Calculated properties

AgCuAsO4 in I-4 by SCAN0 → highest spin magnetic moment among all atomic sites 0.822 μ_B